DFT results

When CaMgSeS (space group Amm2) is calculated with HSE06 (remark: doubtful: the cell and its end members may not have kept one structure), the ΔE_mix vs. Cmcm CaMgS2 and Cmcm CaMgSe2 is 18.08 meV per atom.